Calculated properties

- rhombohedral ordered GaP0.4As0.6 [R3m, No. 160], -3% biaxial strain in the (0001) plane: GFN1-xTB (tight binding) strain-induced change in total energy 18.69 meV per atom, average in-plane normal stress (+ tensile, − compressive) -4.505 GPa
- WMo3O12 [Pm], +2.25% shear strain between [100] and [001]: rev-vdW-DF2 mean NN distance 1.778 Å, shortest Mo nearest-neighbour distance 1.680 Å, first-shell Mo bond distance (max.) 2.133 Å
- GeAsSe, two-dimensional crystal, +3% biaxial strain in its plane: PET-MAD-S 1.6+D3(BJ) (machine-learned potential) (remark: without LO-TO splitting) highest phonon wavenumber at q = 0 (without LO–TO splitting) 303 1/cm
- orthorhombic YPb2TaO6 [Amm2, No. 38], +1.5% uniaxial strain along [010]: PBE cell parameter a 8.098 Å, unit-cell parameter b 6.293 Å, lattice parameter c 6.410 Å, ρ 7.931 g/cc, mean NN distance 2.067 Å, shortest Y nearest-neighbour distance 2.188 Å
- Pt [Fm-3m], at 6 GPa: revTPSS average DOS within approximately ±0.2 eV of the Fermi level 1.700 states/eV per atom, avg. Fermi velocity v_F 4.490 10⁵ m/s, intraband plasma frequency ω_p (isotropic average) 9.062 eV, bulk resistivity × MFP, directional mean 3.463 10⁻¹⁶ Ω m² [expt.: Pt (fcc, Fm-3m) at ambient pressure: plasma energy 5.15 eV (optical)]
- Pb2ZrTiO6 [Pmm2], +1% biaxial strain in the (010) plane: PBEsol first-shell Pb bond distance (max.) 2.909 Å, lattice strain Δd/d_0 of the (010) planes -0.693 %
- tetragonal HoOs2Ge2 [I4/mmm, No. 139]: PBEsol ΔH_f -0.36 eV per atom
- monoclinic PtRuNi2Si4 [Pm, No. 6]: PBE ΔH_f -0.57 eV per atom